DFT results

- bare m-HfO₂(1̄11) surface, recoil ejection of Hf from the surface, kick 50° from the outward normal at a random open azimuth to the Hf atom, which has 6 Hf-O bonds to the surface and lies 0.91 Å below the highest atom, 1.31 nm² cell at 0 K, one trajectory after a recoil of 37.87 eV, the departing fragment being the kicked atoms with any ligands that hung on them, less any that have broken away: r2SCAN molecular dynamics retarding force on the leaving fragment at 113.16 fs 6.49 eV/Å, retarding force on the leaving fragment at 141.49 fs 0.97 eV/Å, retarding force on the leaving fragment at 176.2 fs -1.29 eV/Å, retarding force on the leaving fragment at 205.92 fs 0.92 eV/Å